DFT results

At the HSE06-D3(BJ)//r2SCAN+rVV10 with a ωB97M-V cluster correction level, the etch step (*O)3Si(OH) + H2O(g) + H2O(g) → (*O)2Si(OH)2 + *OH + H2O(g) (H2O breaking the Si-O back bond, with a second H2O as the proton's relay) on α-cristobalite SiO2 (101) slab, NH2 coverage 4.9 nm⁻² (lateral cell size: 1.63 nm²) (remark: not checked against measurements; a better way to the gas may need less; the surface is metastable, as it has a lower form) shows a desorption energy of the gas-phase product of 0.40 eV.